Simulation summary

Formula	Symmetry	System	Functional	Remark	Result
monoclinic Al8Mo3	C2/m	pair made of an oxygen interstitial defect and a molybdenum monovacancy, V_Mo on the 2a site, β = 101° setting	DFT-PBEsol	not checked against measurements	formation energy relative to that of O's most stable site (extreme Al-rich limit, where a native defect costs no energy) 0.00 eV; formation energy relative to that of O's most stable site (extreme Mo-rich limit, where a native defect costs no energy) 1.10 eV; formation energy relative to that of O's most stable site (chemical potentials midway between their two extremes) 0.00 eV
alpha-quartz O2Si	P3221	pair made of a substitutional aluminum impurity at the silicon site and a fluorine interstitial defect, total spin moment of 1 μB in the -1 charge state and 0 μB in the -2 charge state	HISS	it has rearranged away from the named sites; the pair isn't bound at some charges	mass-weighted displacement ΔQ between the charge states (-1/-2) 3.18 amu^½ Å; largest displacement of an atom between the charge states (-1/-2) 0.31 Å
Ni/Cu(111) (single adatom, B step, triangular microfacet)	-	-	r2SCAN+rVV10	this method missed its lab check on metal adatoms	adsorption energy at the step's foot, from the free atom (negative if bound) -3.903 eV
orthorhombic HfO2(100) on amorphous Al2O3	-	O atom (bonded to 3 Al at 1.83 to 1.92 Å and 1 Hf at 2.38 Å; 0.8 Å into the amorphous Al2O3 from the interface) in a stack	PBEsol ΔSCF on HSE06 geometries	atoms' shifts narrowly missed their lab check; one small model of the interface	core-level O 1s binding-energy shift (relative to the mean line inside the amorphous Al2O3) 0.08 eV; initial-state part of the O 1s shift (relative to the mean line inside the amorphous Al2O3) 0.42 eV; final-state (screening) part of the O 1s shift (relative to the mean line inside the amorphous Al2O3) -0.34 eV
CuCl(110)	-	reaction Cu* + Cl* + DME(g) → Cu vacancy + CuCl(DME)(g) (DME = 1,2-dimethoxyethane) at a top Cu atom (originally bonded to 3 Cl), 1.60 nm² cell	rev-vdW-DF2//r2SCAN+rVV10	not checked against measurements; the whole slab distorted, so it may not be the real surface	overall reaction energy per atom removed 1.12 eV
hydroxylated hexagonal La2O3(0001), with 10.0 OH per nm²	-	band of the bend of OH bonded to three La (mixed with the antisymmetric La-O stretch of OH bonded to three La; the 6th highest in wavenumber of 6 such; 6 modes per cell), 1.2 nm² cell	rev-vdW-DF2	not checked against measurements; one of several forms of this termination	infrared intensity (per cell, field normal to the surface) 18 km/mol
glassy Ga2O3	-	Ga atom (neighbours O at 1.83, 1.87, 1.87 and 1.88 Å; nearest metal Ga at 2.97 Å; 4.08 Å from the defect) at an O vacancy with one H 3.4 Å away (charge 0; as H on metal; the missing O was bonded to 3 Ga; the metals nearest to the vacant site are Ga at 2.2 Å, Ga at 2.4 Å, Ga at 2.6 Å, Ga at 3.1 Å and Ga at 3.3 Å)	DFT-r2SCAN	a learned potential made the glass; this form is never the stable one in HSE06	net s spin on the atom (in its PAW sphere) 0.002 electrons; net p spin on the atom (in its PAW sphere) 0.003 electrons; net d spin on the atom (in its PAW sphere) 0.001 electrons
a Si dangling bond (backed by two C and one O) near the interface of SiO2 on 3C-SiC(001)	-	0.8 Å into the 3C-SiC from interface 1, total charge 0, reaction: Si• + H2O → Si-OH + H	LC-ωPBE	one path at one site in one model; the bonds that change differ from those named; not checked against measurements	energy of the initial state relative to the neutral dangling bond alone and H2O in the gas -0.10 eV